Q: What does PBE0 give for PbGeO₄ (I4₁md)?
A: The calculated Eg^dir is 2.116 eV.

Task: estimate the HSE06 result for ordered Ga₀.₃₇₅Al₀.₆₂₅As₀.₅Sb₀.₅ (R3m).
Answer: calculated Eg^dir 0.565 eV

Q: What does BEEF-vdW give for 1T-stannic sulfide?
A: The calculated Eg^dir is 1.871 eV.
In the lab, it shows a smallest direct gap of 2.88 eV (CdI2 type (C6), direct transition, optical absorption).

Task: estimate the GW (G0W0@HSE06) result for rhombohedral perovskite lanthanum aluminum oxide (+1.5% [11̄00]/[112̄0] shear strain).
Answer: calculated Eg^dir 5.473 eV
Measurements on unstrained LaAlO3 (perovskite, R-3c) find a band gap of 5.6 eV.

Task: estimate the HSE06 result for ordered Mg₀.₅Hg₀.₅Se₀.₇₅Te₀.₂₅ (R3m) (-1% isotropic strain within the (112̄0) plane).
Answer: calculated Eg^dir 0.798 eV, strain energy 1.371 meV per atom and ⟨σ∥⟩ (tension positive) -0.741 GPa

Task: estimate the HSE06 result for ordered BaMg₀.₅Cd₀.₅ZnSe₃ (C2/m) (+1.6% (010) biaxial strain, out-of-plane dimension fixed).
Answer: calculated Eg^dir 2.823 eV

Q: What does HSE06 give for HgPbSe₂ (P4̄m2) (+1% isotropic strain within the (110) plane)?
A: The calculated Eg^dir is 1.302 eV, the strain energy is 0.475 meV per atom and the ⟨σ∥⟩ (tension positive) is 0.222 GPa.

Task: estimate the r²SCAN0 result for Li₄OI₂ (I4/mmm).
Answer: calculated Eg^dir 6.984 eV